Calculated properties

DFT-r2SCAN run on Sr3Si5 (No. 189) finished: average net Bader charge per Sr atom = 1.36 e, average net Bader charge per Si atom = -0.82 e